According to r2SCAN meta-GGA, PtGaGe (space group Pnma) has a formation energy of -0.27 eV/atom.
According to r2SCAN meta-GGA, Y2CF2 (space group P-3m1) has a density of 5.15 g/cm³, an energy above competing phases of -105 meV/atom and a cohesive energy of 6.23 eV/atom.
At the VASP (PBEsol with hybrid band edges) level, beryllium-doped BAs with a dopant concentration of 10^19.43 cm⁻³, annealed at 575 °C after growth at 775 °C, an anion share of 0 and a hydrogen partial pressure of 10^−3 bar shows a log10 of the holes per cm³ of 19.43, an acceptor level of 0.0474 eV, a log10 of the compensating charge per cm³ of 12.06 and a supersaturation of 0.235 eV.
According to HSE06 hybrid DFT, cadmium metagermanate ilmenite (space group R-3) has a computed least direct gap of 3.54 eV, a density of 6.85 g/cm³ and an energy above competing phases of 24 meV/atom. In the lab, CdGeO3 (diopside type, C2/c) shows a density of 5.7 g/cm³ (direct density measurement).
According to r2SCAN meta-GGA, Mn18Al24Pb5 (space group P4/mmm) has a density of 5.92 g/cm³, an energy above competing phases of 33 meV/atom, a cohesive energy of 3.61 eV/atom and a states at Fermi level of 0.42 per eV per atom.
At the DFT code (r2SCAN) level, GaSb doped to 10^18.1 cm⁻³ with beryllium and grown at 520 °C with the anion chemical potential a fraction 0.5 of the way from the anion-poor to the anion-rich limit shows a log10 of the holes per cm³ of 18.27, an acceptor level of 0.00997 eV and a supersaturation of -0.615 eV.
At the r2SCAN meta-GGA level, Ca2DySi3 (space group Cmcm) shows a volume of 22.8 Å³/atom.
According to r2SCAN meta-GGA, a (10-11)-oriented Mg3Ti2O5 surface (space group P-3m1) (remark: may be polar) has a surface energy of 1.58 J/m2.
According to r2SCAN meta-GGA, Cu3RhCl6 (space group R-3) has a volume of 21.6 Å³/atom.
At the r2SCAN meta-GGA level, Ni2IrZn2 (space group C2/m) shows a volume of 12.3 Å³/atom.
According to r2SCAN meta-GGA, ErCu2Ga2 (space group I4/mmm) has a volume of 16.6 Å³/atom.
At the r2SCAN meta-GGA level, LaIrAs (space group I4_1md) shows a volume of 22.2 Å³/atom.